Calculated properties

Q: What does B3LYP-D4/C-PCM give for the first transition state in the aqueous oxidation of the Si-Si bond of SiF3-SiH2OH (a cluster model of silicon) by H2O2 (3 further explicit waters, etchant at 1 mol/L, multistep oxidation; at this point: Si-O forms)?
A: The Si-Si distance (bond to the leaving group) is 2.347 Å, the magnitude of the imaginary frequency is 69 cm-1, the Si-O distance (forming bond) is 2.195 Å and the angle between the forming bond and the bond to the leaving group is 90 degrees.

Q: What does B3LYP-D4/C-PCM give for the intermediate in the aqueous cleavage of the Si-Si bond of SiF3-SiH2F (a cluster model of silicon) by HF (3 further explicit waters, etchant at 1 mol/L, associative path; at this point: adduct)?
A: The Si-Si distance (bond to the leaving group) is 2.360 Å, the Si-O distance (new bond) is 1.988 Å and the angle between the new bond and the bond to the leaving group is 178 degrees.

Q: What does B3LYP-D4/C-PCM give for the first transition state in the aqueous cleavage of the Si-Si bond of SiH3-SiH3 (a cluster model of silicon) by HF (4 further explicit waters, etchant at 1 mol/L, associative path; at this point: Si-F forms and 2 H transfers)?
A: The Si-Si distance (bond to the leaving group) is 2.341 Å, the magnitude of the imaginary frequency is 111 cm-1, the Si-F distance (forming bond) is 2.256 Å and the angle between the forming bond and the bond to the leaving group is 86 degrees.

Q: What does ωB97X-D3(BJ) give for the gas-phase oxidative addition NbCp(CO)3 + Si2H6 → Nb(SiH3)2Cp(CO)3?
A: The Si-Si distance (broken bond, in the product) is 3.01 Å, the Si-Si Mayer bond order (broken bond, in the product) is 0.08, the Nb-Si distance (shorter new bond in the product) is 2.63 Å, the Nb-Si Mayer bond order (shorter new bond in the product) is 0.84, the Nb-Si distance (longer new bond in the product) is 2.70 Å and the Nb-Si Mayer bond order (longer new bond in the product) is 0.77.

Q: What does B3LYP-D4/C-PCM give for the intermediate in the aqueous oxidation of the Si-Si bond of SiH(SiH3)F-SiH3 (a cluster model of silicon) by H2O2 with HF (3 further explicit waters, etchant at 1 mol/L, its parts already together, multistep oxidation; at this point: adduct)?
A: The Si-Si distance (bond to the leaving group) is 2.352 Å, the Si-O distance (new bond) is 2.058 Å and the angle between the new bond and the bond to the leaving group is 89 degrees.

Task: estimate the B3LYP-D4/C-PCM result for the seventh transition state in the aqueous oxidation of the Si-Si bond of SiF3-SiF3 (a cluster model of silicon) by H2O2 (3 further explicit waters, etchant at 1 mol/L, multistep oxidation; at this point: 2 Si-O bonds form, Si-Si breaks, O-O breaks and H transfer).
Answer: Si-Si distance (bond to the leaving group) 2.466 Å, magnitude of the imaginary frequency 424 cm-1, Si-O distance (forming bond) 3.906 Å and angle between the forming bond and the bond to the leaving group 97 degrees

Q: What does B3LYP-D4/C-PCM give for the first intermediate in the aqueous oxidation of the Si-Si bond of SiH3-SiH3 (a cluster model of silicon) by HO2⁻ (no further explicit waters, etchant at 1 mol/L, multistep oxidation; at this point: with the bond whole)?
A: The Si-Si distance (bond to the leaving group) is 2.371 Å.

Task: estimate the B3LYP-D4/C-PCM result for the second transition state in the aqueous oxidation of the Si-Si bond of SiH(NH2)2-SiH3 (a cluster model of silicon-rich nitride) by HO2⁻ (3 further explicit waters, etchant at 1 mol/L, multistep oxidation; at this point: Si-O forms, Si-Si breaks and O-O breaks).
Answer: Si-Si distance (bond to the leaving group) 2.451 Å and magnitude of the imaginary frequency 477 cm-1